CH3O on Ru(0001) in the presence of preadsorbed Cp (1.3 × 10¹⁴ cm⁻²), 1.59 nm² cell
functional: optB88-vdW//rev-vdW-DF2
remark: the same calculation in rev-vdW-DF2 missed its lab check on clean surfaces; the clean surface's cell may differ in width
change in E_ads with respect to the pristine surface (positive = less strongly bound): 0.07 eV

SiH3SiH2 adsorbed on Co/Si-terminated CoSi(100) precovered with 0.6 iPr-dad per nm², 1.56 nm² cell, iPr-dad: 1,4-diisopropyl-1,4-diazabutadiene
functional: optB88-vdW//rev-vdW-DF2
remark: the same calculation in rev-vdW-DF2 missed its lab check on clean surfaces; the clean surface's cell may differ in width
change in E_ads with respect to the pristine surface (positive = less strongly bound): -0.21 eV